DFT results

formula & system & functional & remark & result \\
\hline
the reaction CHCCCHCCHO* → CHCCCHCCO* + H* on Ir(100) & - & optB88-vdW//rev-vdW-DF2 & the same calculation in rev-vdW-DF2 missed its lab check & activation energy (Ea) relative to the adsorbed reactant state 0.69 eV \\
the reaction SiH3N(C(CH3)(NCH(CH3)2))(CH(CH3)2)* → iPr-amd* + SiH3* on Si-terminated CoSi2(111) & iPr-amd: N,N'-diisopropylacetamidinate & rev-vdW-DF2 & this method missed its lab check; a lower, chelated state may have been missed & activation energy (Ea) relative to the adsorbed reactant state 0.79 eV \\
HCOOH(ads) → CHOH(ads) + O(ads) on Mo(321) at a CH2CHCH2 precoverage of 2.7 nm⁻² & slab area 1.11 × 10⁻¹⁴ cm² per cell & rev-vdW-DF2 & this method missed its lab check on clean surfaces' barriers & activation energy (Ea) relative to the adsorbed reactant state 0.21 eV; Ea,rev (from separately adsorbed products) 1.23 eV; ΔΔE_TS (covered − clean, each vs. gas phase) -0.06 eV \\
the reaction ZrCp2Cl2* → ZrCpCl2* + (Cp)* on Si-terminated ZrSi2(021) (axes c < a < b) & - & rev-vdW-DF2 & this method missed its lab check; the barrier may be far too high, as the path may not begin at the reactant's lowest pose; the saddle is mainly another motion than the bond's breaking & activation energy (Ea) relative to the adsorbed reactant state 0.94 eV; transition-state energy referenced to the vapour-phase reactant -0.16 eV \\
bond scission of adsorbed Al(CH3)3Cl that gives Al(CH3)3* and Cl* on ruthenium (0001) & - & rev-vdW-DF2 & this method missed its lab check; a bond is so stretched that an adsorbate may be little more than its pieces; only an estimate, as no saddle converged; the top lies below the separated reactants or products & activation energy (Ea) relative to the adsorbed reactant state 0.24 eV \\
the reaction Pt(CH3)(CO)* → Pt(CO)* + CH3* on Pt(111) & - & rev-vdW-DF2 & this method missed its lab check & activation energy (Ea) relative to the adsorbed reactant state 0.45 eV \\
the reaction Zr(CH3)2Cp2* → Zr(CH3)Cp2* + CH3* on Al-terminated D023-ZrAl3(110) & - & RPBE//rev-vdW-DF2 & the barrier may be too low, as DFT didn't follow the whole path; the barrier may be far too high, as the path may not begin at the reactant's lowest pose; the reactant is unbound in this method, so this means little & activation energy (Ea) relative to the adsorbed reactant state 0.52 eV \\
Si2Cl6* → SiCl2SiCl3* + Cl* step on Si-terminated Mo3Si(110) at a CO precoverage of 3.0 nm⁻² & slab area 1.35 × 10⁻¹⁴ cm² per cell & rev-vdW-DF2 & this method missed its lab check on clean surfaces' barriers; DFT didn't follow the whole path & activation energy (Ea) relative to the adsorbed reactant state 0.06 eV \\
cleavage of SiHCl3* into SiCl3* + H* on a tetragonal MoSi2(112) slab terminated by Si and pre-covered by 2.4 (CH3)3CN per nm² & slab area 1.65 × 10⁻¹⁴ cm² per cell & optB88-vdW//rev-vdW-DF2 & the same calculation in rev-vdW-DF2 missed its lab check on clean surfaces' barriers; the barrier may be too low, as DFT didn't follow the whole path & activation energy (Ea) relative to the adsorbed reactant state 0.60 eV; transition-state energy referenced to the vapour-phase reactant 0.09 eV \\
surface reaction cyclo[C(CH)CHCHCHCH](ads) → cyclo[C(C)CHCHCHCH](ads) + H(ads) on Rh(100) & - & r²SCAN+rVV10//rev-vdW-DF2 & the same calculation in rev-vdW-DF2 missed its lab check & activation energy (Ea) relative to the adsorbed reactant state 0.51 eV \\
the reaction Si3H8* → SiH3SiH2* + SiH3* on Si-terminated NbSi2(10-12) precovered with 6.5 Br per nm² & 1.53 nm² cell & r²SCAN+rVV10//rev-vdW-DF2 & the same calculation in rev-vdW-DF2 missed its lab check on clean surfaces' barriers; the surface itself rearranges; an adsorbed state may be short-lived; the layer rearranges into a higher form than its reference, and a lower one may exist; only an estimate, as no saddle converged & activation energy (Ea) relative to the adsorbed reactant state 2.38 eV \\
reaction Ti(N(CH3)2)3(Cp)* → Ti(N(CH3)2)2(Cp)* + N(CH3)2* on Si-terminated C54-TiSi2(111) precovered with 4.4 I per nm² & slab area 1.82 × 10⁻¹⁴ cm² per cell & r²SCAN+rVV10//rev-vdW-DF2 & the same calculation in rev-vdW-DF2 missed its lab check on clean surfaces' barriers; the layer rearranges into a higher form than its reference, and a lower one may exist & activation energy (Ea) relative to the adsorbed reactant state 1.04 eV; transition-state energy referenced to the vapour-phase reactant 0.45 eV \\
decomposition of adsorbed Ni(cyclo[CCHCHCHCH]) to an adsorbed nickel atom and adsorbed cyclo[CCHCHCHCH] on the aluminum-terminated (100) surface of NiAl & - & RPBE//rev-vdW-DF2 & the saddle has no imaginary mode on a rigid slab & activation energy (Ea) relative to the adsorbed reactant state 0.34 eV \\
RuCl2(CO)3* dissociating into RuCl(CO)3* and Cl* on Ru/Si-terminated RuSi (CsCl type) (110) precovered with 3.1 N(CH3)2 per square nanometre & slab area 0.97 × 10⁻¹⁴ cm² per cell & r²SCAN+rVV10//rev-vdW-DF2 & the same calculation in rev-vdW-DF2 missed its lab check on clean surfaces' barriers; the surface itself rearranges; the barrier may be too high, as the path starts above the reactants' lowest state & activation energy (Ea) relative to the adsorbed reactant state 1.32 eV \\
reaction Hf(CpH)(NH2)Cl* → Hf(NH2)Cl* + CpH* on Hf/N-terminated HfN(100) & - & optB88-vdW//rev-vdW-DF2 & the same calculation in rev-vdW-DF2 missed its lab check; the barrier may be too low, as DFT didn't follow the whole path & activation energy (Ea) relative to the adsorbed reactant state 1.52 eV \\
reaction PtF6* → PtF5* + F* on Si-terminated PtSi(011) (axes b < a < c) precovered with 5.1 F per nm² & slab area 1.58 × 10⁻¹⁴ cm² per cell & optB88-vdW//rev-vdW-DF2 & the same calculation in rev-vdW-DF2 missed its lab check on clean surfaces' barriers; the surface itself rearranges; an adsorbed state may be short-lived; the barrier may be too high, as the path starts above the reactants' lowest state; the layer rearranges into a higher form than its reference, and a lower one may exist; a lower path, on which other bonds change too, may exist; further bonds break past the saddle & activation energy (Ea) relative to the adsorbed reactant state 0.39 eV \\